Computed values

Formula & Symmetry & Method & Average volume per atom [Å3/atom] \\
\hline
colquiriite-type LiCaGaF$_6$ & - & HSE06 & 12 \\
tetragonal MgAg2SiTe4 & No. 82 & r²SCAN & 31 \\